Simulation summary

r2SCAN+rVV10 on rev-vdW-DF2 geometries run on clean cobalt (0001) surface, ordered monolayer of the phosphonic acid C8H19O3P (R-PO(OH)2 → RPO3* + H2, R = octyl), 1-molecule cell, 4.76 molecules/nm² (remark: not checked against measurements; uncertain by about 0.2 μB) finished: adsorption-induced change in the spin magnetic moment of the ferromagnetic slab = 0.8 μB per molecule